Within DFT-PBEsol, Ba2Sr2Zr2SnPbO12 (P-4m2) (remark: doubtful: the cell and its end members may not have kept one structure) is found to have an energy of mixing ΔE_mix (reference states: BaSrZrSnO6 and BaSrZrPbO6, both in space group P42/mmc) of 1.265 meV per atom.
Li6VBr2Cl6 (Fm-3m, cubic) was studied in DFT-PBEsol, where its total magnetic moment per atom equals 0.20 Bohr magnetons per atom.
Nb2CrMnP2 (Pmn21, orthorhombic) was studied in MACE-MPA-0 (machine-learned potential), where its volume per atom equals 13.3 Å³/atom.
the (001) tantalum(V) nitride surface (Cmcm, orthorhombic) (thickness t = 5.2 Å) was studied in DFT-r2SCAN, where its CBM depth below vacuum equals 4.36 eV.
Within DFT-PBE, As incorporated on the S sublattice (next to 3 Sb and 3 Sn) in a sheet of SnBiSbS4 (1 of 16 replaced) is found to have a M_tot per cell of 1 μB and a largest atomic spin magnetic moment of 0.084 μB.
Within r2SCAN+D3(BJ), Zr2Sn3Se10 (C2/m, monoclinic) is found to have a ΔE_f of -0.84 eV/atom.
When ZnS (phase not stated) is measured, the ionisation energy is 7.5 eV. the (11-20) wurtzite zinc sulphide surface (thickness t = 11.3 Å) was studied in DFT-PBEsol, where its ionization potential equals 6.12 eV.
Within DFT-PBE, the (110) surface of beta-brass (CuZn) (thickness t = 10.5 Å) is found to have a work function φ of 4.64 eV.
In substituting for Sn in vacancy-ordered double perovskite Cs2SnCl6 (Fm-3m) (1 in 4) was studied in DFT (LDA), where its energy of substitution equals 1.56 eV.
Within DFT (LDA), the (110) zinc blende boron phosphide surface (F-43m, cubic) (thickness t = 12.8 Å) is found to have a CBM depth below vacuum of 5.34 eV.
Within PET-MAD-S 1.6 (machine-learned potential), P incorporated on the C sublattice in niobium subcarbide (P-3m1, trigonal) (-1% (0001) epitaxial strain, dopant fraction 1/9) is found to have an energy of substitution of 1.19 eV.
Within PW91, K2Ag4Cl4IBr (Pm, monoclinic) (remark: doubtful) is found to have a hole effective mass m_h* harmonically averaged over directions of 3.296 m0.